First-principles data

* InGaN2 (indium gallium nitride) in P-4m2: DFT-PBEsol elastic constant C33 219.8 GPa, elastic constant C44 104.9 GPa
* Sn2TiS3Se3, sheet: DFT-PBE mean distance to the nearest neighbour 2.544 Å, height between the outermost atoms 2.972 Å, lattice constant a 6.454 Å, mean distance from the Sn site to its 6 nearest neighbours 2.665 Å
* TaMo3S8 (tantalum molybdenum sulfide) in P-6m2: DFT (LDA) (remark: doubtful: it includes the strain energy of another functional's geometry) formation energy -1.1 eV/atom
* VHfCN in P4/mmm, -2% equibiaxial strain in (001): DFT-PBE volume 10 Å³/atom
* Rh in Fm-3m: DFT-PBE bulk modulus 253 GPa; vs measured: bulk modulus 276 GPa (fcc, 298 K, annealed)
* Ta2Mo2O11 (tantalum molybdenum oxide) in R-3m, at 8 gigapascals: PBE+D3(BJ) density 6.133 g/cm³, mean distance to the nearest neighbour 1.799 Å, shortest distance from O to its first shell of neighbours 1.700 Å, longest distance from O to its first shell of neighbours 1.897 Å, change in volume -16.11 %
* SnO (tin oxide), freestanding sheet, uniaxially strained by -0.5% along a shortest lattice vector: DFT-r2SCAN electron affinity 2.4 eV
* Co7Si4 (cobalt silicide) in P-6m2, FM ordering: DFT-r2SCAN (remark: doubtful: the average over energy may be far from the value at the Fermi level itself, and can even change the other way) density of states within about 0.4 eV of the Fermi level 0.824 states/eV per atom
* Pd4GeSi3 in Pm, -1% equibiaxial strain in (010): SevenNet-l3i5 (machine-learned potential) energy relative to the unstrained cell 1.001 meV/atom, mean in-plane stress, positive in tension -1.017 GPa
* Heusler YAu2In: DFT-PBEsol lowest optical phonon at the zone centre (negative if imaginary) 69.61 cm⁻¹
* HfSnS4 in Imma: DFT-PBE lowest optical phonon at the zone centre (negative if imaginary) 28.17 cm⁻¹
* GaAl3AsSb3 in Cm: DFT-PBEsol mean distance from the As site to its 4 nearest neighbours 2.509 Å